baddeleyite (zirconia), complex formed by substitutional carbon on the oxygen site and substitutional gallium on the zirconium site, defect charge +3, O site with CN = 3, host d(O–Zr) = 2.05–2.16 Å; DFT-r2SCAN; average net Bader charge of 2 oxygen atoms at a distance of 1.9 Å from the defect centre -1.31 e; Bader effective charge of an individual O atom at a distance of 2.1 Å from the defect center -1.37 e; Bader effective charge of an individual O atom at a distance of 2.4 Å from the defect center -1.34 e; Bader effective charge of an individual O atom at a distance of 2.8 Å from the defect center -1.36 e; Bader effective charge of an individual O atom at a distance of 2.9 Å from the defect center -1.33 e; Bader effective charge of an individual Zr atom at a distance of 3.0 Å from the defect center 2.60 e
CoH(PF3)4* → CoH(PF3)3* + PF3* over CoSi(100) terminated by Co and Si, CH3 precoverage 5.1 nm⁻², periodic surface cell of 1.56 square nanometres; harmonic transition-state theory on optB88-vdW//rev-vdW-DF2 (remark: the same calculation in rev-vdW-DF2 missed its lab check on clean surfaces' barriers; it may split as it lands; only an estimate, as no saddle converged; may be too fast, as any rise to the separated fragments isn't counted); log10 of the forward rate constant in s⁻¹ at 200 °C 1.3; log10 of the forward rate constant in s⁻¹ at 300 °C 3.0; log10 of the forward rate constant in s⁻¹ at 400 °C 4.2
amorphous In-Zn oxide (In:Zn = 2:1), O atom (bonded to 2 In and 1 Zn; to 3 In and 1 Zn without the defect; 2.86 Å from the defect) at an O vacancy (charge +2; the missing O was bonded to 3 In; nearest metals In at 2.0 Å, In at 2.3 Å, Zn at 3.3 Å, In at 3.3 Å and In at 3.6 Å); LAK on r²SCAN geometries (remark: such values missed their lab check; a learned potential made the glass; the structure isn't a minimum in HSE06; includes a lasting rearrangement of the glass; the sign means little, as η is near 1); oxygen-17 quadrupolar coupling C_Q 3.07 MHz
sinoite (disilicon dinitride oxide), substitutional nickel on the silicon site, charge -1, spin 3/2, about C1 symmetry, nucleus: O with 2 Si at 1.62 to 1.63 Å, 4.33 Å from the atom with the most spin; PBEsol on HSE06 geometries; a_iso(¹⁷O) -0.80 MHz; ¹⁷O anisotropic HFCC A_aniso (A∥ = A_iso + 2A_aniso) -0.58 MHz; e²qQ/h for ¹⁷O -4.85 MHz; net spin within the atom's Voronoi cell 0.011 electrons
oxygen vacancy with incorporated hydrogen near the interface between amorphous Al2O3 and the amorphous SiO2 beneath it, depth in a-Al2O3 = 2.6 Å, relative to interface 1; TASK (remark: one site in one model; includes a wider rearrangement of the stack; an unsure charge correction; the same calculation in HSE06 missed its lab check); (+1/-1) charge transition level above the VBM of amorphous Al2O3 4.30 eV
amorphous In-Ga-Zn oxide (In:Ga:Zn = 1:4:1), metal with a share of the trapped electrons at interstitial H (charge -1; with two electrons trapped on metals); HSE06 on r²SCAN geometries (remark: such values missed their lab check; a learned potential made the glass; some sites may ionize in a larger cell; some sites include a lasting rearrangement of the glass; most sites are probably less stable than at charge +1); average magnitude of C_Q(⁶⁷Zn) over 6 such Zn sites 19.0 MHz; min abs(C_Q) of ⁶⁷Zn over 6 sites where the atom is Zn 9.3 MHz; highest absolute value of C_Q(⁶⁷Zn) across 6 Zn-occupied sites 26.3 MHz; 1σ variation over 6 Zn sites in the unsigned ⁶⁷Zn NMR quadrupolar coupling C_Q 7.1 MHz
gas-phase dissociative ionization e⁻ + ScCp2Br → ScCpBr + Cp⁺ + 2 e⁻; r²SCAN-D4//ωB97X-D3(BJ) (remark: not checked against measurements); thermochemical onset at 0 K 12.29 eV
hexagonal tantalum nitride (P-62m), beryllium diffusion by exchange with a vacancy, replacing tantalum, with a tantalum-site vacancy as its partner; DFT-r2SCAN (remark: not checked against measurements; may not be converged with the cell's size); solute–vacancy binding energy (positive = attractive) 0.43 eV
gas-phase ligand-exchange reaction TiF4 + SnCl4 → TiClF3 + SnCl3F; ωB97X-D3(BJ); Ti–F interatomic distance for the bond that reacts in the first reactant 1.74 angstrom; Mayer bond order in reactant 1 of the Ti–F bond involved in the reaction 0.98; Ti partial charge in the first reactant (Hirshfeld scheme) 0.84 e; second reactant's reacting Sn–Cl bond length 2.28 angstrom; Mayer bond order of the reacting Sn-Cl bond in the second reactant 1.04; Hirshfeld partial charge on the Sn atom of the second reactant 0.56 e
amorphous In-Ga-Zn oxide (In:Ga:Zn = 3:2:1), O atom (bonded to 3 In and 1 Zn; 3.00 Å from the defect) at interstitial H (charge +1; as a hydroxyl; nearest metals Zn at 2.4 Å, Ga at 2.5 Å, Zn at 2.5 Å, In at 2.9 Å and In at 3.1 Å); DFT-r2SCAN (remark: not checked against measurements; a learned potential made the glass; without the cell's charged background, about 0.2 eV higher per unit of positive charge; with the core hole its sign may differ); O 1s BE shift (initial state only) vs. mean O BE of the defect-free film -0.47 eV; initial-state chemical shift of the O 1s XPS binding energy from the same atom's defect-free value -0.01 eV
free-standing (001) slab of antipolar orthorhombic (Pbca) Hf0.5Zr0.5O2 with 4 cation layers, indices in the a, b, c = 10.0, 5.2, 5.1 Å setting, Hf/Zr alternating plane by plane, adsorbate-free; PBEsol on r²SCAN+rVV10 geometries (remark: not checked against measurements; it may have no barrier to the lower form; only metastable); surface energy γ (mean of both faces) 1.8 J m-2; relative energy with the bulk monoclinic (P21/c) phase set to zero 758.5 meV per cation; absolute electrostatic potential energy difference between the vacuum regions on either side of the slab 0.00 eV
otherwise clean GaN(10-10), reaction Ga(CH3)3(g) + NH2* → NH(Ga(CH3)2)* + CH4(g) (exchange with a surface group; the two bonds swap partners) at a surface Ga atom, a neighbouring N bears H, 1.32 nm² cell; r²SCAN+rVV10 (remark: the saddle covers only a later part of the step); net Bader charge of the reacting N atom at the saddle point -1.42 e; net Bader charge of the reacting H atom at the saddle point 0.33 e; net Bader charge of the reacting Ga atom at the saddle point 1.47 e; net Bader charge of the reacting C atom at the saddle point -0.43 e
amorphous Ga-Zn oxide (Ga:Zn = 1:5), Zn atom (bonded to 4 O; 3.91 Å from the defect) at an O vacancy (charge +2; the missing O was bonded to 4 Zn; nearest metals Zn at 2.1 Å, Zn at 2.6 Å, Zn at 2.7 Å, Zn at 2.8 Å and Zn at 3.4 Å); LAK on r²SCAN geometries (remark: such values missed their lab check; a learned potential made the glass); ⁶⁷Zn C_Q -8.0 MHz
gas-phase ion-pair formation e⁻ + Hf(NMe2)3(OSiH3) → Hf(NMe2)3⁺ + SiH3O⁻ + e⁻; B2GP-PLYP-D3(BJ)//ωB97X-D3(BJ) (remark: not checked against measurements); thermochemical onset at 0 K 8.28 eV
sulfur at the coincidence-lattice interface between the (0001) face of Ru and the (001) face of TiN, one solute per 1.01 nm² of interface, lattice-matched at 16:11 surface cells with a 4.3° twist, mismatch strain of 3.1% and -0.2% taken up by TiN; DFT-r2SCAN (remark: not checked against measurements; an idealized interface, with no sites tried inside the TiN); free-surface segregation energy of a solute from a substitutional site in bulk Ru to the TiN fracture surface (negative if bound) -2.87 eV
tetragonal silica (P4_2/mnm), rutile-type, tension parallel to [001] (other stress components fully relaxed); DFT-r2SCAN; Young's modulus E in the linear elastic regime 648 GPa
OOH adsorbed on O-precovered Ru(0001) with 11.8 O atoms per nm², periodic surface cell of 1.02 square nanometres; r²SCAN+rVV10//rev-vdW-DF2 (remark: the same calculation in rev-vdW-DF2 missed its lab check on clean surfaces; an adsorbed state may be short-lived); E_f (vs. H2O(g), H2(g)) 3.43 eV
indium gallium arsenide (InGaAs2), recoiling As atom, CuAu-ordered ZB, first shell 2 Ga and 2 In, 144 atoms per supercell, 0 K, recoil direction roughly 3° from [-1-1-1], 2° off the closest bond, b = 0.1 Å from the In atom 2.6 Å downstream, single run, E_R = 11.9 eV; r²SCAN molecular dynamics; t(E_pot,max) 239.4 fs; PKA displacement magnitude Δr at maximum E_pot 1.09 angstrom; shortest As-As interatomic distance in the supercell during the trajectory 2.82 angstrom; minimum As–Ga distance reached in the cell 2.17 angstrom; minimum As–In distance reached in the cell 1.82 angstrom; shortest Ga-Ga interatomic distance in the supercell during the trajectory 3.35 angstrom
Ge(111)-Cl surface, reaction GeCl2(g) + Cl* → GeCl3* (insertion in a surface bond) at a surface Ge atom, 1.25 nm² simulation cell; RPBE//r²SCAN+rVV10 (remark: not checked against measurements); pre-reaction adsorption energy, negative when bound 0.16 eV; energy change on going from the separated reactants to the product 0.98 eV
unpassivated clean GaSb(110) surface, reaction NH3(g) → NH2* + H* (dissociative adsorption; NH2 goes to the Ga atom and H to the Sb atom) at two bonded surface atoms (bare Ga and bare Sb), 1.58 nm² simulation cell; HSE06-D3(BJ)//r²SCAN+rVV10 (remark: r2SCAN+rVV10 missed its lab check on barriers); activation energy from the adsorbed state 2.22 eV; apparent barrier referenced to separated reactants 0.98 eV; activation energy of the reverse reaction 0.68 eV
the reaction Ni(Me-amd)2* + H* → Ni(Me-amd)* + HMe-amd* on Ni/Si-terminated NiSi(111) precovered with 2.6 H per nm², 1.54 nm² cell, HMe-amd: N,N'-dimethylacetamidine, Me-amd: N,N'-dimethylacetamidinate; RPBE//rev-vdW-DF2 (remark: the layer rearranges into a higher form than its reference, and a lower one may exist); energy barrier measured from the isolated adsorbed reactants 1.13 eV
HfSiO4 (I41/amd), Y on Hf's site next to interstitial H, charge -1, spin 1/2, about C1 symmetry, nucleus: Y with 8 O at 2.22 to 2.41 Å and 1 H at 2.71 Å, part of the defect, 2.71 Å from the atom with the most spin; DD-PBE0 on HSE06 geometries (remark: this charge is never the stable one); net spin within the atom's Voronoi cell -0.004 electrons
Cl replacing Ni at the coincident-site interface formed by Si-terminated NiSi2(111) and Si-terminated 3C-SiC(111), one solute per 1.13 nm² of interface, lattice-matched at 9:13 surface cells with a 13.9° twist, mismatch strain of 2.9% and 2.9% taken up by SiC; RPBE (remark: the same calculation in r2SCAN missed its lab check; an idealized interface, with no sites tried inside the SiC; the conductor would break within itself first; includes a transfer of charge that parted faces wouldn't have); Rice-Wang change in work of separation per solute atom, solute on the SiC fracture surface (negative if embrittling) -3.61 eV
Br atom transfer from adsorbed MoOBr to the Si-terminated Mo5Si3(110) surface, leaving MoO*; rev-vdW-DF2 (remark: this method puts whole depositions too far uphill); reaction energy with each species adsorbed separately 0.21 eV